{"formula": "amorphous InGaZnO₄ with a low mass density of 5.24 g cm⁻³", "case": "In atom (bonded to 5 O; 3.84 Å from the defect) at an O vacancy holding one H (charge -1; as H on metal; the missing O was bonded to 1 In, 1 Ga and 1 Zn; nearest metals Zn at 1.5 Å, Ga at 1.9 Å, In at 2.2 Å, Zn at 2.7 Å and In at 3.1 Å)", "xc": "DFT (r2SCAN)", "remark": "such values missed their lab check, which had only other elements; a learned potential made the glass; metals trap two of the electrons, and in HSE06 such forms are almost never as stable as charge +1", "¹¹⁵In quadrupolar coupling constant C_Q [MHz]": 249, "quadrupolar asymmetry": 0.27}
{"formula": "amorphous In-Ga-Zn oxide (In:Ga:Zn = 3:1:2)", "case": "In atom (bonded to 5 O; 2.66 Å from the defect) at interstitial H (charge -1; as a hydroxyl; nearest metals Ga at 2.4 Å, In at 2.6 Å, In at 2.7 Å, Zn at 3.3 Å and In at 3.6 Å)", "xc": "HSE06 on r²SCAN geometries", "remark": "such values missed their lab check, which had only other elements; a learned potential made the glass; it may ionize in a larger cell; metals trap two of the electrons, and in HSE06 such forms are almost never as stable as charge +1", "¹¹⁵In quadrupolar coupling constant C_Q [MHz]": 103}
{"formula": "amorphous mixed oxide of indium, gallium and zinc in the atomic proportions 5:1:6", "case": "In atom (bonded to 5 O; 3.29 Å from the defect) at interstitial H (charge +1; as a hydroxyl; nearest metals Zn at 2.5 Å, Zn at 2.6 Å, In at 2.7 Å, In at 3.0 Å and Zn at 3.3 Å)", "xc": "DFT (r2SCAN)", "remark": "such values missed their lab check, which had only other elements; a learned potential made the glass", "¹¹⁵In quadrupolar coupling constant C_Q [MHz]": 204, "quadrupolar asymmetry": 0.59}
{"formula": "amorphous mixed oxide of indium, gallium and zinc in the atomic proportions 10:1:1", "case": "In atom (neighbours O at 2.06, 2.07, 2.13, 2.16 and 2.26 Å; nearest metal Ga at 2.92 Å; 2.65 Å from the defect) at interstitial H (charge +1; as a hydroxyl; nearest metals In at 2.5 Å, In at 2.7 Å, Ga at 2.7 Å, In at 2.8 Å and In at 2.9 Å)", "xc": "HSE06 on r²SCAN geometries", "remark": "such values missed their lab check, which had only other elements; a learned potential made the glass; includes a lasting rearrangement of the glass", "¹¹⁵In quadrupolar coupling constant C_Q [MHz]": -301, "quadrupolar asymmetry": 0.85}
{"formula": "amorphous indium gallium oxide with an atomic In:Ga ratio of 1:1", "case": "In atom (bonded to 6 O; 3.92 Å from the defect) at interstitial H (charge -1; as H on metal; nearest metals In at 1.8 Å, Ga at 2.1 Å, In at 2.3 Å, Ga at 3.3 Å and In at 3.4 Å)", "xc": "LAK on r²SCAN geometries", "remark": "such values missed their lab check, which had only other elements; a learned potential made the glass; usually not the lowest form at this charge", "¹¹⁵In quadrupolar coupling constant C_Q [MHz]": -222}
{"formula": "amorphous mixed oxide of indium, gallium and zinc in the atomic proportions 2:1:1", "case": "In atom (bonded to 5 O at 2.04 to 2.33 Å), defect-free quenched configuration #4", "xc": "LAK on r²SCAN geometries", "remark": "such values missed their lab check, which had only other elements; a learned potential made the glass", "¹¹⁵In quadrupolar coupling constant C_Q [MHz]": 200}
{"formula": "amorphous mixed oxide of indium, gallium and zinc in the atomic proportions 5:1:3", "case": "In atom (bonded to 6 O; 3.51 Å from the defect) at interstitial H (charge -1; as H on metal; nearest metals Zn at 1.7 Å, In at 1.7 Å, Zn at 2.5 Å, In at 3.1 Å and In at 3.3 Å)", "xc": "HSE06 on r²SCAN geometries", "remark": "such values missed their lab check, which had only other elements; a learned potential made the glass; usually not the lowest form at this charge", "¹¹⁵In quadrupolar coupling constant C_Q [MHz]": 194}
{"formula": "amorphous In-Ga-Zn oxide (In:Ga:Zn = 4:2:3)", "case": "In atom (bonded to 5 O; 3.81 Å from the defect) at an O vacancy holding one H (charge +1; as H on metal; the missing O was bonded to 3 In and 1 Zn; nearest metals In at 2.1 Å, In at 2.3 Å, Zn at 2.4 Å, In at 2.7 Å and Zn at 3.1 Å)", "xc": "HSE06 on r²SCAN geometries", "remark": "such values missed their lab check, which had only other elements; a learned potential made the glass", "¹¹⁵In quadrupolar coupling constant C_Q [MHz]": -187}
{"formula": "amorphous In-Ga-Zn oxide (In:Ga:Zn = 2:2:1)", "case": "In atom (bonded to 5 O; to 4 O without the defect; 3.89 Å from the defect) at interstitial H (charge -1; as H on metal; nearest metals Ga at 1.5 Å, Ga at 2.5 Å, In at 2.6 Å, In at 3.0 Å and In at 3.1 Å)", "xc": "DFT (r2SCAN)", "remark": "such values missed their lab check, which had only other elements; a learned potential made the glass; usually not the lowest form at this charge; includes a lasting rearrangement of the glass", "¹¹⁵In quadrupolar coupling constant C_Q [MHz]": -227, "quadrupolar asymmetry": 0.26}
{"formula": "amorphous In₂O₃ (a-In₂O₃)", "case": "In atom (bonded to 5 O; 3.35 Å from the defect) at an O vacancy (charge 0; the missing O was bonded to 3 In; nearest metals In at 1.7 Å, In at 2.1 Å, In at 2.3 Å, In at 3.3 Å and In at 4.0 Å)", "xc": "HSE06 on r²SCAN geometries", "remark": "such values missed their lab check, which had only other elements; a learned potential made the glass; the structure isn't a minimum in HSE06; it may ionize in a larger cell", "¹¹⁵In quadrupolar coupling constant C_Q [MHz]": 199}
{"formula": "amorphous indium gallium oxide with an atomic In:Ga ratio of 3:1", "case": "In atom (bonded to 6 O; 3.80 Å from the defect) at interstitial H (charge +1; as a hydroxyl; nearest metals Ga at 2.4 Å, In at 2.5 Å, Ga at 2.5 Å, In at 2.6 Å and In at 3.3 Å)", "xc": "LAK on r²SCAN geometries", "remark": "such values missed their lab check, which had only other elements; a learned potential made the glass", "¹¹⁵In quadrupolar coupling constant C_Q [MHz]": -244}
{"formula": "amorphous In-Zn oxide (In:Zn = 2:1)", "case": "In atom (bonded to 5 O; to 6 O without the defect; 3.59 Å from the defect) at interstitial H (charge +1; as a hydroxyl; nearest metals In at 2.6 Å, In at 2.6 Å, Zn at 2.7 Å, Zn at 2.8 Å and Zn at 3.0 Å)", "xc": "LAK on r²SCAN geometries", "remark": "such values missed their lab check, which had only other elements; a learned potential made the glass; includes a lasting rearrangement of the glass", "¹¹⁵In quadrupolar coupling constant C_Q [MHz]": -232}
{"formula": "amorphous indium zinc oxide with an atomic In:Zn ratio of 5:1", "case": "In atom (bonded to 6 O; 3.87 Å from the defect) at an O vacancy (charge 0; the missing O was bonded to 3 In and 1 Zn; nearest metals In at 1.8 Å, Zn at 2.4 Å, In at 2.6 Å, In at 2.7 Å and In at 3.0 Å)", "xc": "DFT (r2SCAN)", "remark": "such values missed their lab check, which had only other elements; a learned potential made the glass; it may ionize in a larger cell", "¹¹⁵In quadrupolar coupling constant C_Q [MHz]": 229, "quadrupolar asymmetry": 0.47}
{"formula": "amorphous In-Ga-Zn oxide (In:Ga:Zn = 4:1:1)", "case": "In atom (bonded to 5 O; 3.16 Å from the defect) at interstitial H (charge -1; as a hydroxyl; nearest metals Ga at 2.5 Å, Zn at 2.7 Å, In at 2.7 Å, Zn at 3.1 Å and In at 3.2 Å)", "xc": "LAK on r²SCAN geometries", "remark": "such values missed their lab check, which had only other elements; a learned potential made the glass; it may ionize in a larger cell; metals trap two of the electrons, and in HSE06 such forms are almost never as stable as charge +1", "¹¹⁵In quadrupolar coupling constant C_Q [MHz]": 84}